Simulation summary

pristine RuAl(110), C atom (bonded to 2 H, C and Zn, and to Ru of the surface; one of 2 alike) of intact adsorbed ZnEt2, at a coverage of 1.00/nm² | RPBE ΔSCF on r2SCAN+rVV10 geometries (remark: its lab check passed, but had no case like this; at best metastable, as a reacted form is lower) | C 1s core-electron binding energy (CEBE) from EF on a scale anchored to one measured line: 283.72 eV
bare Ru(0001), C atom (bonded to H and 2 C; one of 2 alike) of intact adsorbed Mo(C6H6)2, coverage 0.99 per nm² | PBEsol ΔSCF on r2SCAN+rVV10 geometries (remark: its lab check passed, but had no case like this; partly dissociated, with a bond stretched by over 18%; at best metastable, as a reacted form is lower) | C 1s core-electron binding energy (CEBE) from EF on a scale anchored to one measured line: 284.40 eV
(101) surface of α-cristobalite SiO2 with a single-silanol density of 4.9 nm⁻², C atom (bonded to 3 H and O; one of 4 alike) of intact adsorbed Hf(OMe)4, at a coverage of 0.61/nm² | r2SCAN ΔSCF on r2SCAN+rVV10 geometries (remark: its lab check passed, but had no case like this) | C 1s BE (vs. E_vac of the adsorbate-free surface, one-point calibration to experiment): 291.40 eV
clean Si(100)-p(2×2) with buckled dimers, C atom (bonded to O and S, and to Si of the surface) of intact adsorbed COS, at a coverage of 0.85/nm² | r2SCAN ΔSCF on r2SCAN+rVV10 geometries (remark: its lab check passed, but had no case like this; partly dissociated, with a bond stretched by over 18%; less sure, as electrons probably drifted into a level that the hole pulls down) | C 1s BE (vs. E_vac of the adsorbate-free surface, one-point calibration to experiment): 291.37 eV